First-principles data

r2SCAN+rVV10 run on tetragonal K4(O2)Br2 (space group I4/mmm) finished: shear modulus = 11 GPa, Young's modulus = 29 GPa
DFT (r2SCAN) run on monoclinic RbK3Hg4Sb4Te10Se2 (space group Pm) finished: density = 5.31 g/cm³, energy above competing phases = 21 meV/atom, cohesive energy = 2.29 eV/atom
hybrid DFT (HSE06) run on La2Ti5O13 (space group C2) finished: calculated band gap = 3.44 eV
DFT (r2SCAN) run on tetragonal KZn4As2P (space group P4/mmm), (102)-oriented surface finished: surface energy = 0.36 J/m2
Meep, on r2SCAN with the gap of HSE06 run on orthorhombic Ac2Ti2O7 (space group Cmc2_1) finished: wire-grid extinction ratio at 193 nm = 47.7 dB, wire-grid transmittance at 193 nm = 27 %
DFT (r2SCAN) run on monoclinic Hf2TiNb3O9N3 (space group P2_1), (301)-oriented surface finished: surface energy = 1.31 J/m2
DFT (r2SCAN) run on CaTi3N4 (space group R-3m) finished: lowest plasma frequency of any direction = 3.28 eV, highest plasma frequency of any direction = 4.00 eV, plasma frequency along a = 4.00 eV, plasma frequency along b = 4.00 eV, plasma frequency along c = 3.28 eV, root-mean-square Fermi velocity = 4.79 10⁵ m/s
hybrid DFT (HSE06) run on trigonal Rh2WO6 (space group P-31m) finished: calculated band gap = 1.23 eV
DFT-PBEsol run on Os4GeSi3 (space group P4/mmm) finished: bulk modulus = 300 GPa
DFT (r2SCAN) run on rhombohedral Ti6NbCN6 (space group R3m) finished: shear modulus = 196 GPa, Young's modulus = 480 GPa
r2SCAN+rVV10 run on tetragonal AgCuHgSnTe4 (space group I-4), (121)-oriented surface finished: surface energy = 0.45 J/m2
DFT (r2SCAN) run on rhombohedral Mg3Al2B8O (space group R-3m) finished: volume = 9.0 Å³/atom
DFT (r2SCAN) run on Rb2Mo3O9(SeO3) (space group P31c), (0001) surface finished: surface energy = 0.26 J/m2
DFT (r2SCAN) run on monoclinic Sc6S5 (space group C2/m) finished: volume = 18.7 Å³/atom
DFT (r2SCAN) run on tetragonal Li5Si3B12 (space group I-4m2) finished: bulk modulus = 104 GPa
r2SCAN+rVV10 run on tetragonal PbSe2 (lead diselenide) (space group I4/mcm) finished: bulk modulus = 54 GPa
the Boltzmann equation for a metal (r2SCAN, scaled by Ziman's formula, with PBEsol's spin-orbit correction) run on In3As2Te (space group P-3m1), spin-orbit: if heavy finished: phonon-limited resistivity at 77 K by Ziman's formula in r2SCAN, with any correction for spin-orbit coupling = 2.68 μΩ cm
hybrid DFT (HSE06) run on tetragonal Tl2AsP (space group I-42d) finished: net moment = 0.00 μB/atom
r2SCAN+D4 run on tetragonal Ag2MgIn4Te4Se4 (space group P-42m) finished: bulk modulus = 36 GPa
r2SCAN+U run on rhombohedral Mg3Ni3MnO8 (space group R-3m) finished: free path beyond which half of the heat is carried at 300 K by the Boltzmann equation in r2SCAN+U = 49.0 nm, share of the heat-carrying phonons' scattering that is by four-phonon collisions at 300 K by the Boltzmann equation in r2SCAN+U = 3.5 %
Boltzmann equation in r2SCAN run on hexagonal KCl (potassium chloride) (space group P6_3/mmc), temperature: 300 finished: mean width of the phonons, as a share of their frequency, in r2SCAN at 300 K = 4.1 %
Boltzmann equation in r2SCAN run on monoclinic BaIn4Se7 (space group Pc), temperature: 300 finished: mean lattice thermal conductivity at 300 K by the Boltzmann equation in r2SCAN = 0.35 W/(m K), lattice thermal conductivity in its worst direction at 300 K by the Boltzmann equation in r2SCAN = 0.32 W/(m K), ratio of the best direction's lattice thermal conductivity to the worst's at 300 K by the Boltzmann equation in r2SCAN = 1.28, mean width of the phonons, as a share of their frequency, in r2SCAN at 300 K = 3.5 %, share of the lattice thermal conductivity that is tunnelling between modes in r2SCAN at 300 K = 36 %
Meep, on r2SCAN with the gap of HSE06 run on ZrNF (space group P21/c) finished: wire-grid extinction ratio at 193 nm = 28.1 dB, wire-grid transmittance at 193 nm = 28 %
DFT (r2SCAN) run on cubic LiTl2CoF6 (space group Fm-3m), (111)-oriented surface (remark: may be polar) finished: surface energy = 0.31 J/m2
r2SCAN+rVV10 run on tetragonal Sr3P2 (strontium phosphide) (space group I-42d) finished: lowest optical vibration at Γ = 46 cm⁻¹, highest vibration at Γ, with the longitudinal shift = 286 cm⁻¹, mean frequency of the polar vibrations = 131 cm⁻¹
r2SCAN+rVV10 run on Bi4Te (space group Cm) finished: energy of formation = -0.06 eV/atom
r2SCAN+U run on monoclinic Nd2WO6 (neodymium oxytungstate) (space group P2/c) finished: shear modulus = 69 GPa, Young's modulus = 179 GPa
DFT (r2SCAN) run on Pd5B (space group P21/c) finished: ratio of the second-greatest to the greatest of the three principal plasma energies = 0.98, share of sunlight that a flat surface absorbs = 35 %, transmittance of daylight through a film 10 nm thick = 28 %, plasmonic quality −ε1/ε2 at 633 nm = 0.43, reflectance at 633 nm = 62 %, contrast of the reflectance between polarisations at 633 nm = 2 points
r2SCAN+D4 run on GaSiAsSe (space group R3m) finished: volume = 23.8 Å³/atom
r2SCAN+rVV10 run on monoclinic CrSiS3 (space group C2/m) finished: largest atomic moment = 2.75 μB, magnetisation = 0.00 T, lead of parallel spins over the best other order = -36 meV per magnetic atom
DFT (r2SCAN) run on rhombohedral LaSn6Ru3IrTe6 (space group R3) finished: calculated band gap = 0.19 eV
DFT (r2SCAN) run on rhombohedral Ni3Be2Si2 (space group R-3m) finished: energy of formation = -0.46 eV/atom